Rb2Li4UO6 in P-3m1 by DFT (PBEsol) (remark: doubtful) → electron effective mass 5.74 m0
Bi2TaAsO8 in P2/c by r2SCAN meta-GGA → electron effective mass 0.76 m0
C5H8S3 in C2/c by rVV10 → electron effective mass 2.55 m0
YbTaO4 in I41/amd by DFT (PBEsol) → electron effective mass 0.55 m0